Simulation summary

crystal & space group & method & remark & formation energy [eV per atom] \\
\hline
CaMgPd$_{2}$Si$_{2}$ & P$\bar{3}$m1, No. 164 & hybrid DFT (HSE06) & doubtful: it includes the strain energy of another functional's geometry & -0.7 \\